DFT results

With HSE06, we obtain for Y5Te7 (yttrium telluride) in C2/m (remark: doubtful: it includes the strain energy of another functional's geometry) a formation energy per atom of -1.65 eV atom⁻¹. Calculations on Ag2NiAl4 intermetallic in R-3m with LDA yield a formation energy per atom of -0.20 eV atom⁻¹. Calculations on CoAu7 intermetallic in Fm-3m with PET-OMat-S (machine-learned potential) (remark: not the ground state) yield a formation energy per atom of 0.12 eV atom⁻¹. With HSE06, we obtain for Fe3CoPdIr intermetallic in P3m1 (remark: doubtful: it includes the strain energy of another functional's geometry) a formation energy per atom of -0.12 eV atom⁻¹. With HSE06, we obtain for LaHfNbO6 (lanthanum hafnium niobium oxide) in P312 a formation energy per atom of -3.43 eV atom⁻¹. Calculations on Rb2AuBr7 (rubidium gold bromide) in I4/mmm with LDA (remark: doubtful: it includes the strain energy of another functional's geometry) yield a formation energy per atom of -1.06 eV atom⁻¹. Calculations on MgPb3Sn2Se6 (magnesium lead tin selenide) in P3m1 with LDA (remark: doubtful: it includes the strain energy of another functional's geometry) yield a formation energy per atom of -0.58 eV atom⁻¹. With r2SCAN, we obtain for AsRhF6 in R-3 a formation energy per atom of -1.90 eV atom⁻¹.